Calculated properties

We ran WC on the zinc tantalum oxide ZnTa2O6 in C2, No. 5 and found that its hole mass (harmonic mean over directions) is 1.918 m_e.
When the yttrium tungsten nitride YWN3 in R3c, No. 161 (at 10 GPa) is calculated with DFT-PBEsol, the lowest optical phonon at the zone centre (negative if imaginary) is 104.3 cm⁻¹, the mean electronic relative permittivity is 14.04 and the long-wavelength refractive index (mean over directions) is 3.747.